Computed values

Compound  System  Functional  Remark  Result
Si vacancy near the interface in a HfO2/SiO2/Si(110) stack  2.7 Å into the Si from interface 4, the lower (110) face of Si against SiO2, at a site bonded to 4 Si  r2SCAN meta-GGA  one site in one model; a nearby site is lower; a lower state of another sort isn't counted; the same calculation in HSE06 missed its lab check  transition level above valence band of Si (0/-1) 0.47 eV
Au on Si's site near the interface of SiO2 on Si(001)  3.6 Å into the Si from interface 1  TASK  one site in one model; one charge is only metastable  transition level above valence band of Si (+1/0) -0.14 eV; transition level above valence band of Si (-1/-2) 1.29 eV
C replacing one Si atom near the interface of the Si3N4/Si(001) stack after H addition  at a depth of 3.8 Å in the Si from interface 1  TASK  one site in one model; one charge is only metastable; the same calculation in HSE06 missed its lab check  transition level above valence band of Si (+1/0) 1.14 eV
Au substituting for Si near the interface between Si4O5N2 and Si(001)  at a depth of 3.4 Å in the Si from interface 1  HSE06 hybrid DFT  one site in one model  transition level above valence band of Si (+1/0) 0.11 eV; transition level above valence band of Si (0/-1) 0.51 eV
near-interfacial nitrogen vacancy in the Si2N2O/Si(001) system  distance to interface 1 = 0.4 Å, in a-Si2N2O, Si coordination number 3  TASK  one site in one model; one charge is only metastable; the same calculation in HSE06 missed its lab check  transition level above valence band of Si (+1/0) 1.44 eV; transition level above valence band of Si (+1/-1) 1.21 eV
O_i in the interfacial region of Al2O3 on Si(001)  1.9 Å into the Si from interface 2, lower (001) face of Si against Al2O3, bonded to 2 Si at charge 0 and to 2 Si at charge -2  r2SCAN meta-GGA  one site in one model; one charge is only metastable; includes a wider rearrangement of the stack; its rebonding leaves an atom further out short of a bond; not converged with the cell's size; its depth differs with its charge; the same calculation in HSE06 missed its lab check  transition level above valence band of Si (0/-2) 0.79 eV; transition level above valence band of Si (-1/-2) 0.82 eV
H_i in the interfacial region of HfO2 on Si(001)  7.9 Å into the Si from interface 2, lower (001) face of Si against HfO2, bonded to 2 Si at charge +1 and to 1 Si at charge -1  TASK  one site in one model; a metastable level in HSE06; the same calculation in HSE06 missed its lab check  transition level above valence band of Si (+1/0) 0.64 eV
interstitial H near the interface of Hf0.5Zr0.5O2/SiO2 on Si(001)  0.7 Å into the amorphous SiO2 from interface 2, the first interface of SiO2 with Hf0.5Zr0.5O2, bonded to 1 O at charge +1, bonded to 1 Hf + 1 Zr at charge -1  TASK  one site in one model; its depth differs with its charge; the same calculation in HSE06 missed its lab check  transition level above valence band of Si (+1/-1) 0.10 eV
interstitial O near the interfaces of the Si(001)/SiO2/ZrO2 stack  d = 0.9 Å into a-SiO2 from interface #1, Si(001) (upper face)/SiO2, CN = 2 (to Si) for q = +1, CN = 2 (to Si) for q = -2  r2SCAN meta-GGA  one site in one model; one charge is only metastable; its rebonding leaves an atom further out short of a bond; the defect moves or rebonds away from this site; not converged with the cell's size; its depth differs with its charge; the same calculation in HSE06 missed its lab check  transition level above valence band of Si (-1/-2) -1.46 eV